hydroxylated (101) face of α-cristobalite SiO2 with 4.9 OH nm⁻² present as single silanols, band of the O-H stretch of OH bonded to Hf (the higher in wavenumber of 2 such; one mode per cell) at the reacting site after the step Hf-O-H* + Ti(OMe)4 → Hf-O-Ti(OMe)3* + MeOH (earlier: HfCl4 binds at O-H and loses Cl as HCl, then H2O replaces the grafted group's Cl with OH, releasing HCl (three times)), 1.6 nm² cell; GGA-PBEsol (remark: such values missed their lab check in r2SCAN+rVV10; the product may have lower forms); harmonic wavenumber: 3785 cm-1